Compound  Space group  Theory  Remark  Energy of mixing from GeSe2 and GeS2 in the I-42d structure [meV/atom]
GeSeS  I212121  PBE  doubtful: it includes the strain energy of another functional's geometry  3.175